First-principles data

* α-lithium oxide(110) surface, 8.2 Å thick film: PBE mean nearest-neighbour distance 1.956 Å, vertical distance between the film's topmost and bottommost nuclei 6.480 Å, shortest nearest-neighbor distance 1.928 Å
* TiTaMo2 (space group Fm-3m), Mg substituting for Ti, 1 in 8: PBEsol ΔE_sub 1.73 eV